orthorhombic Fr3CsBr4I4 (space group #38) by PBEsol → formation energy -1.3 eV/atom
In2Ga4As3Sb3 (space group P3m1) by r²SCAN+SOC (remark: doubtful: it includes the strain energy of another functional's geometry) → formation energy -0.3 eV/atom
monoclinic LuHfGe4 (space group #6) by rev-vdW-DF2 (remark: doubtful: it includes the strain energy of another functional's geometry) → formation energy -0.6 eV/atom
L21 TiRu2Sn by LDA → formation energy -0.6 eV/atom